First-principles data

Formula  Symmetry  Method  Result
MgCdZn2Te4  R3m  r2SCAN  low-frequency dielectric constant 9.9
LaNiCuGa  No. 160  r2SCAN  lowest zone-center optical phonon frequency (negative if imaginary) 81.42 cm^-1
CaMgGa3  No. 119  r2SCAN  average volume per atom 20.6 Å^3/atom
ordered MgCl0.5I1.5  No. 6  rVV10  highest Gamma-point phonon wavenumber of the calculated cell 267.8 cm^-1